When the gas-phase dissociative electron attachment e⁻ + RuHCl2 → RuCl2 + H⁻ is calculated with CCSD(T)//ωB97X-D3(BJ) (remark: not checked against measurements), the thermochemical threshold energy at 0 K is 1.57 eV.